First-principles data

When Sc4Ru2ZnAl(112) surface (P4/mmm, No. 123) is calculated with r2SCAN, the surface energy is 1.58 J/m^2. When Sm2O2(O2) (P-3m1, No. 164) is calculated with r2SCAN, the cell volume per atom is 14.7 Å³/atom.